Calculated properties

Q: What does HSE06 give for silver substituting for silicon (Ag_{Si}) in 3C-carborundum (net magnetization 2 μB (q = +1), 3 μB (q = 0))?
A: The mass-weighted displacement ΔQ between the charge states (+1/0) is 0.57 amu^½ Å and the largest displacement of an atom between the charge states (+1/0) is 0.03 Å.

Q: What does DD-r²SCAN give for the carbon–hydrogen complex (C_{O}–H_{i}) in α-aluminum(III) oxide in R-3c, rhombohedral (net magnetization 1 μB (q = -2), 0 μB (q = -3)) (remark: one charge is never the lowest (negative U); the pair isn't bound at some charges)?
A: The mass-weighted displacement ΔQ between the charge states (-2/-3) is 2.80 amu^½ Å and the largest displacement of an atom between the charge states (-2/-3) is 0.32 Å.